DFT results

With PET-OMat-S (machine-learned potential), we obtain for La2Pd4As3Sb in P-4m2 an elastic constant C44 of 32.68 GPa, a Poisson's ratio (Hill average) of 0.383, a longitudinal speed of sound in a polycrystal of 4.020 km/s, a transverse speed of sound in a polycrystal of 1.752 km/s and an elastic Debye temperature of 214.3 K. Calculations on monoclinic ordered Al0.75Ga0.25O in C2 (+1% biaxial strain in the (001) plane) with DFT-HSE06 yield a calculated smallest direct gap of 3.756 eV, a median energy of the optical transitions of 8.370 eV, an energy relative to the unstrained cell of 2.319 meV/atom and a mean in-plane stress, positive in tension of 3.047 GPa.